Computed values

| Crystal | Symmetry | System | Functional | Remark | Result | observed |
|---|---|---|---|---|---|---|
| LiTaO3 (lithium tantalate) | Pnma, orthorhombic | - | r2SCAN | - | calculated minimum direct band gap 3.18 eV | LiTaO3 (R3c): smallest direct gap = 4.9 eV (298 K) |
| Y6Se11 | Pm, monoclinic | - | r2SCAN | - | average volume per atom 23.8 Å³/atom | - |
| HfGe2O6 | P-31m, trigonal | - | PBE | - | E_f -2.20 eV/atom | - |
| YHg2 | P6/mmm, hexagonal | - | r2SCAN | - | net magnetic moment μ 0.08 μB/atom | - |
| KIn4S5 | C2/m, monoclinic | - | r2SCAN | - | density 4.27 g/cm3; E_compound − E_competing phases 43 meV/atom; crystal binding energy relative to isolated atoms 3.37 eV/atom | - |
| Cu3W2Re2O12 | C2/m, monoclinic | - | r2SCAN | - | E_f -1.57 eV/atom | - |
| CoMnF6 | R-3 | - | PBE+U | - | site magnetic moment (max.) 2.68 μ_B; magnetisation μ0M 0.67 T; min(E_non-FM) − EFM 9 meV per magnetic atom | - |
| MnBO3 | Pnma | - | PBEsol | - | altermagnetic (AM) stabilisation energy ΔE = min(E_non-AM) − min(EAM) 1.6 meV per magnetic atom; mean altermagnetic band splitting 0.080 eV; max. AM spin splitting 0.41 eV; degree of spin polarisation of a current flowing in the best direction 58 % | - |
| Zr2PdAu3Zn2 | P4/nmm, tetragonal | - | PBE | - | bulk modulus B 134 GPa | - |
| NaHf2N3 | P-3m1 | - | PBE | - | net magnetic moment μ 0.00 μB/atom | - |
| α-GeTe | R3m | no spin | r2SCAN | - | density 5.94 g/cm3; crystal binding energy relative to isolated atoms 3.10 eV/atom | GeTe (R3m): density = 6.14 g/cm³, cohesive energy = 589 kJ/mol (heats of formation) |
| NaTaF6 (sodium hexafluorotantalate) | Fm-3m, cubic | - | PBE | - | density 3.42 g/cm3; crystal binding energy relative to isolated atoms 5.27 eV/atom | - |
| Ba2AcBiO6 | I4/m, tetragonal | - | r2SCAN | - | density 7.58 g/cm3; E_compound − E_competing phases 8 meV/atom; crystal binding energy relative to isolated atoms 5.24 eV/atom | - |
| SnP2Se6 | P-31c, trigonal | - | r2SCAN+rVV10 | - | E_f -0.23 eV/atom | - |
| B7Se2 | C2, monoclinic | - | r2SCAN+rVV10 | - | calculated band gap 1.51 eV | - |
| Li2V(PO4)F2 | P-1, triclinic | - | r2SCAN+U | the magnetic order is undecided | site magnetic moment (max.) 1.56 μ_B; magnetisation μ0M 0.24 T; min(E_non-FM) − EFM 0.0 meV per magnetic atom | - |